MnRuSn4 (space group I4/mcm) by r2SCAN -> per-atom electron population of the occupied Sn(5p) states 2.6, occupied Sn 5p band center relative to the Fermi level -3.88 eV
Cs3K2NpF9 (space group P-3m1, trigonal) by r²SCAN+U -> per-atom electron population of the occupied Cs(5p) states 5.9, band center ε_5p − E_VBM of occupied Cs states -6.49 eV, per-atom electron population of the occupied K(3p) states 6.0, band center ε_3p − E_VBM of occupied K states -10.61 eV, per-atom electron population of the occupied Np(6d) states 1.2, band center ε_6d − E_VBM of occupied Np states -4.32 eV
Ti2AgGa3 (space group Imm2, orthorhombic) by r2SCAN -> per-atom electron population of the occupied Ga(4p) states 2.5, occupied Ga 4p band center relative to the Fermi level -3.80 eV
ScIrF6 (space group R-3, rhombohedral) by r2SCAN -> per-atom electron population of the occupied Sc(3d) states 1.0, band center ε_3d − E_VBM of occupied Sc states -5.76 eV, per-atom electron population of the occupied Ir(5d) states 6.9, band center ε_5d − E_VBM of occupied Ir states -1.73 eV, per-atom electron population of the occupied F(2p) states 5.6, band center ε_2p − E_VBM of occupied F states -5.18 eV
Sr(AsF6)(BF4) (space group Pnma, orthorhombic) by r2SCAN -> per-atom electron population of the occupied F(2p) states 5.6, band center ε_2p − E_VBM of occupied F states -1.97 eV
La5Zn2In5 (space group C2/m, monoclinic) by r2SCAN -> per-atom electron population of the occupied La(5d) states 2.2, occupied La 5d band center relative to the Fermi level -1.65 eV, per-atom electron population of the occupied La(4f) states 0.1, occupied La 4f band center relative to the Fermi level -1.01 eV, per-atom electron population of the occupied Zn(3d) states 9.9, occupied Zn 3d band center relative to the Fermi level -7.43 eV
Nb2PdSe4S2 (space group C2/m, monoclinic) by r²SCAN+rVV10 -> per-atom electron population of the occupied Pd(4d) states 8.9, occupied Pd 4d band center relative to the Fermi level -3.43 eV, per-atom electron population of the occupied Nb(4d) states 4.0, per-atom electron population of the occupied Se(4p) states 4.3, occupied Se 4p band center relative to the Fermi level -3.14 eV, per-atom electron population of the occupied S(3p) states 4.4
Sc6CoNi2 (space group Immm, orthorhombic) by r2SCAN -> per-atom electron population of the occupied Sc(3d) states 1.9, occupied Sc 3d band center relative to the Fermi level -1.39 eV, per-atom electron population of the occupied Co(3d) states 7.9, occupied Co 3d band center relative to the Fermi level -1.76 eV, per-atom electron population of the occupied Ni(3d) states 8.9, occupied Ni 3d band center relative to the Fermi level -2.26 eV
CuTh2(PO4)3 (space group C2/c, monoclinic) by r2SCAN -> per-atom electron population of the occupied P(3p) states 1.0, band center ε_3p − E_VBM of occupied P states -6.88 eV, per-atom electron population of the occupied O(2p) states 4.9, band center ε_2p − E_VBM of occupied O states -4.60 eV
La2CoGeO6 (space group R-3) by r²SCAN+U -> per-atom electron population of the occupied Ge(4s) states 0.6, band center ε_4s − E_VBM of occupied Ge states -8.05 eV, per-atom electron population of the occupied Ge(4p) states 0.9, band center ε_4p − E_VBM of occupied Ge states -5.16 eV, per-atom electron population of the occupied O(2p) states 4.9, band center ε_2p − E_VBM of occupied O states -2.85 eV
Mg2Pd6BP (space group P-1) by r2SCAN -> per-atom electron population of the occupied Pd(4d) states 9.3, occupied Pd 4d band center relative to the Fermi level -3.51 eV, per-atom electron population of the occupied B(2p) states 2.5, occupied B 2p band center relative to the Fermi level -4.72 eV, per-atom electron population of the occupied P(3p) states 3.7, occupied P 3p band center relative to the Fermi level -5.12 eV
Gd4Zn3Si5 (space group Pmm2, orthorhombic) by r2SCAN -> per-atom electron population of the occupied Gd(5d) states 2.5, occupied Gd 5d band center relative to the Fermi level -2.41 eV, per-atom electron population of the occupied Gd(4f) states 7.0, occupied Gd 4f band center relative to the Fermi level -5.35 eV, per-atom electron population of the occupied Zn(3d) states 9.9, occupied Zn 3d band center relative to the Fermi level -7.88 eV
LiLa4CoO8 (space group Cmmm, orthorhombic) by r²SCAN+U -> per-atom electron population of the occupied O(2p) states 4.9, band center ε_2p − E_VBM of occupied O states -2.15 eV
TlMgMnTe3 (space group P2_1/m, monoclinic) by r²SCAN+rVV10 -> per-atom electron population of the occupied Tl(6s) states 1.9, band center ε_6s − E_VBM of occupied Tl states -5.08 eV, per-atom electron population of the occupied Tl(6p) states 1.1, per-atom electron population of the occupied Mn(3d) states 5.4, band center ε_3d − E_VBM of occupied Mn states -3.41 eV, per-atom electron population of the occupied Te(5s) states 1.8
CsK2TeF (space group P4/mmm, tetragonal) by r²SCAN+rVV10 -> per-atom electron population of the occupied Cs(5p) states 5.9, band center ε_5p − E_VBM of occupied Cs states -8.21 eV, per-atom electron population of the occupied K(3p) states 6.0, band center ε_3p − E_VBM of occupied K states -14.21 eV, per-atom electron population of the occupied Te(5s) states 1.8, band center ε_5s − E_VBM of occupied Te states -9.13 eV
KGdTe2 (space group R-3m) by r²SCAN+rVV10 -> per-atom electron population of the occupied K(3p) states 6.0, band center ε_3p − E_VBM of occupied K states -13.69 eV, per-atom electron population of the occupied Gd(5d) states 1.8, per-atom electron population of the occupied Gd(4f) states 7.1, band center ε_4f − E_VBM of occupied Gd states -5.09 eV, per-atom electron population of the occupied Te(5s) states 1.7
orthorhombic CuGeO3 (space group Pmma, orthorhombic) by r²SCAN+rVV10 -> per-atom electron population of the occupied Cu(3d) states 9.2, band center ε_3d − E_VBM of occupied Cu states -1.89 eV, per-atom electron population of the occupied Ge(4s) states 0.5, band center ε_4s − E_VBM of occupied Ge states -8.53 eV, per-atom electron population of the occupied Ge(4p) states 1.0, band center ε_4p − E_VBM of occupied Ge states -5.49 eV
LaYRuCu (space group F-43m, cubic) by r2SCAN -> per-atom electron population of the occupied Ru(4d) states 7.5, occupied Ru 4d band center relative to the Fermi level -1.72 eV, per-atom electron population of the occupied Cu(3d) states 9.7, occupied Cu 3d band center relative to the Fermi level -3.23 eV
MnPd9Te2 (space group P4/mmm, tetragonal) by r2SCAN -> per-atom electron population of the occupied Mn(3d) states 5.4, occupied Mn 3d band center relative to the Fermi level -3.12 eV, per-atom electron population of the occupied Pd(4d) states 9.4, occupied Pd 4d band center relative to the Fermi level -2.72 eV, per-atom electron population of the occupied Te(5s) states 1.8, occupied Te 5s band center relative to the Fermi level -12.43 eV
CsMnP4O12 (space group P21) by r²SCAN+U -> per-atom electron population of the occupied Cs(5p) states 6.0, band center ε_5p − E_VBM of occupied Cs states -5.61 eV, per-atom electron population of the occupied Mn(3d) states 4.8, band center ε_3d − E_VBM of occupied Mn states -3.44 eV, per-atom electron population of the occupied P(3p) states 1.1, band center ε_3p − E_VBM of occupied P states -6.25 eV
MnNi2Rh (space group I-4m2) by r2SCAN -> per-atom electron population of the occupied Mn(3d) states 5.6, occupied Mn 3d band center relative to the Fermi level -2.90 eV, per-atom electron population of the occupied Ni(3d) states 8.8, occupied Ni 3d band center relative to the Fermi level -2.00 eV, per-atom electron population of the occupied Rh(4d) states 8.4, occupied Rh 4d band center relative to the Fermi level -3.01 eV
Rb3CeNb2O8 (space group P-3m1, trigonal) by r²SCAN+U -> per-atom electron population of the occupied Rb(4p) states 5.9, band center ε_4p − E_VBM of occupied Rb states -11.81 eV, per-atom electron population of the occupied Ce(5d) states 1.2, band center ε_5d − E_VBM of occupied Ce states -5.18 eV, per-atom electron population of the occupied Ce(4f) states 1.2, band center ε_4f − E_VBM of occupied Ce states -0.39 eV
LaRh3Sn2 (space group P6/mmm, hexagonal) by r2SCAN -> per-atom electron population of the occupied Sn(5s) states 1.3, occupied Sn 5s band center relative to the Fermi level -8.28 eV, per-atom electron population of the occupied Sn(5p) states 2.6, occupied Sn 5p band center relative to the Fermi level -3.56 eV
Cu2FeO4 (space group Pm, monoclinic) by r²SCAN+U -> per-atom electron population of the occupied Cu(3d) states 9.1, band center ε_3d − E_VBM of occupied Cu states -4.26 eV, per-atom electron population of the occupied Fe(3d) states 5.6, band center ε_3d − E_VBM of occupied Fe states -5.89 eV, per-atom electron population of the occupied O(2p) states 5.1, band center ε_2p − E_VBM of occupied O states -3.26 eV